InGa4AlN6 [P3m1], neutral Ga vacancy (site 1 of 4), 36-atom cell; PBE; mean outward NN displacement Δr around the defect: 0.269 Å; largest atomic shift in the host crystal: 0.283 Å